First-principles data

| crystal | symmetry | method | remark | magnetic moment per atom [μB/atom] |
|---|---|---|---|---|
| tetragonal ThPS | P4/nmm, No. 129 | r2SCAN+rVV10 | - | 0.0 |
| monoclinic MnAs2O4 | P21/c, No. 14 | r2SCAN+U | - | 0.0 |
| SrRh2O4 | Pnma | r²SCAN | - | 0.0 |
| orthorhombic Sr2Ga2Se5 | Pna21, No. 33 | r²SCAN | - | 0.0 |
| η-MgZn2 | P63/mmc | r²SCAN | - | 0.0 |
| orthorhombic ferric arsenate | Cmcm, No. 63 | r2SCAN+U | - | 0.0 |
| orthorhombic CsTh2I5 | Pbcm, No. 57 | r2SCAN+rVV10 | - | 0.0 |
| A15 Nb3Au | - | r²SCAN | the magnetic order is undecided | 0.2 |
| ScHfPt5 | P4/mmm | r²SCAN | - | 0.0 |
| monoclinic CdMnSiO5 | C2/c, No. 15 | r²SCAN | - | 0.0 |
| orthorhombic Rb2CuI3 | Pnma, No. 62 | r²SCAN | - | 0.0 |
| tetragonal ScPd5Ga2 | I4/mmm, No. 139 | r²SCAN | - | 0.0 |